Simulation summary

AgCu8 (P-31m, #162) was studied in r2SCAN meta-GGA, where its average volume per atom equals 12.2 A^3/atom.